First-principles data

An In atom (with a share of the trapped electrons; neighbours O at 2.12, 2.13, 2.15 and 2.36 Å; nearest metal In at 2.90 Å; 1.72 Å from the defect) at an O vacancy holding one H (charge -1; as H on metal; the missing O was bonded to 4 In; nearest metals In at 1.7 Å, In at 1.8 Å, In at 2.2 Å, In at 2.4 Å and Zn at 3.2 Å) in amorphous 5:1:3 indium-gallium-zinc oxide was studied in HSE06 on r²SCAN geometries (remark: such values missed their lab check, which had only other elements; a learned potential made the glass; it may ionize in a larger cell; metals trap two of the electrons, and in HSE06 such forms are almost never as stable as charge +1), where its ¹¹⁵In NQCC (C_Q) equals -198 MHz and its EFG asymmetry parameter η equals 0.43.

An In atom (bonded to 6 O at 2.13 to 2.46 Å) in a-InGaO (In:Ga = 2:1) (undefected host, quenched structure no. 7) was studied in LAK on r²SCAN geometries (remark: such values missed their lab check, which had only other elements; a learned potential made the glass), where its ¹¹⁵In NQCC (C_Q) equals 174 MHz.

An In atom (bonded to 6 O; to 5 O without the defect; 3.05 Å from the defect) at an O vacancy with one H 3.4 Å away (charge -1; as H on metal; the missing O was bonded to 3 In and 1 Zn; the metals nearest to the vacant site are In at 1.7 Å, Zn at 2.0 Å, Zn at 2.2 Å, Zn at 2.7 Å and Zn at 3.0 Å) in a-InZnO (In:Zn = 1:3) was studied in LAK on r²SCAN geometries (remark: such values missed their lab check, which had only other elements; a learned potential made the glass; it may ionize in a larger cell; metals trap two of the electrons, and in HSE06 such forms are almost never as stable as charge +1), where its ¹¹⁵In NQCC (C_Q) equals 269 MHz.

An In atom (bonded to 5 O at 2.11 to 2.22 Å) in a-InGaO (In:Ga = 1:1) (undefected host, quenched structure no. 6) was studied in LAK on r²SCAN geometries (remark: such values missed their lab check, which had only other elements; a learned potential made the glass; the sign means little, as η is near 1), where its ¹¹⁵In NQCC (C_Q) equals -194 MHz.